Simulation summary

Task: estimate the GW (G₀W₀@r2SCAN) result for CsK2Sb (space group Fm-3m) (start: r²SCAN).
Answer: computed band gap 2.23 eV
When it is measured, the band gap is 1.0 eV.

Q: What does r2SCAN give for monoclinic MnO3Rb3 (space group C2/m)?
A: The volume is 19.9 Å³/atom.

Task: estimate the r2SCAN result for cubic Cd2Na (space group Fd-3m).
Answer: density 5.60 g/cm³, cohesive energy 1.20 eV/atom and states at Fermi level 0.26 per eV per atom

Q: What does r2SCAN give for NaBaN (space group P4/nmm)?
A: The formation energy is -0.13 eV/atom.

Q: What does r2SCAN give for NaMoO2 (space group C2/m)?
A: The volume is 11.2 Å³/atom.

Q: What does r2SCAN give for tetragonal B4Ru2Tc2Th (space group P-4)?
A: The magnetic moment is 0.00 μB/atom.

Q: What does r2SCAN give for TlF3 (space group I4/mcm)?
A: The formation energy is -1.95 eV/atom.
Experiment gives TlF3 (Pnma) a formation enthalpy of -573.2 kJ/mol (298 K).

Task: estimate the GW (G₀W₀@r2SCAN) result for KLiBe2F6 (space group C2/c) (start: r²SCAN).
Answer: computed band gap 12.84 eV

Q: What does r2SCAN give for LaIr2As2 (space group P4/nmm)?
A: The volume is 18.7 Å³/atom.

Task: estimate the rev-vdW-DF2 result for vacancy-ordered double perovskite Br6Cs2Pt (space group Fm-3m).
Answer: density 5.21 g/cm³ and energy above competing phases -131 meV/atom

Q: What does HSE06 give for KNbB2O6 (space group Pmn21)?
A: The computed band gap is 4.93 eV.

Task: estimate the r2SCAN result for tetragonal Cl4EuPb (space group P4/mmm).
Answer: computed band gap 0.06 eV